Computed values

[r2SCAN] chalcopyrite copper aluminum disulfide(101) surface: surface formation energy = 0.6 J m-2
[r2SCAN] Th2TiAl3 in R-3m, (21-31) surface: surface formation energy = 1.5 J m-2
[r2SCAN] Li2Ta4O11 in R-3c, (01-12) surface: surface formation energy = 1.1 J m-2
[r2SCAN] 8H-silicon carbide(101̄0) surface in No. 186: surface formation energy = 3.8 J m-2 [observed: SiC (hexagonal, P63mc): mean surface energy 3 J/m²]
[r2SCAN] La₃O₆Sc(112̄3) surface in No. 148: surface formation energy = 1.0 J m-2
[r2SCAN] AlFe₅Mn₂(114) surface in No. 139: surface formation energy = 2.1 J m-2
[r2SCAN] BaGa2GeS6 in P1, (100) surface (remark: may be polar): surface formation energy = 0.6 J m-2
[r²SCAN+rVV10] SeI3 in C2/m, (201) surface: surface formation energy = 0.1 J m-2
[r2SCAN] zinc-blende boron phosphide(100) surface in No. 216 (remark: may be polar): surface formation energy = 2.4 J m-2
[r2SCAN] Mn₃Ta(112̄0) surface in No. 156: surface formation energy = 2.2 J m-2
[r2SCAN] GeIn₂Te(211) surface in No. 122: surface formation energy = 0.5 J m-2
[r2SCAN] CaN₂Zn₂(101̄1) surface in No. 164: surface formation energy = 0.9 J m-2
[r2SCAN] AlIr₂O₆(112̄1) surface in No. 150: surface formation energy = 1.8 J m-2
[r2SCAN] GeIr₂Y₂(112) surface in No. 71: surface formation energy = 1.3 J m-2
[r²SCAN+rVV10] AsCuGa₂S₂(001) surface in No. 119 (remark: may be polar): surface formation energy = 1.4 J m-2
[r2SCAN] BeRe₂(111) surface in No. 140: surface formation energy = 3.9 J m-2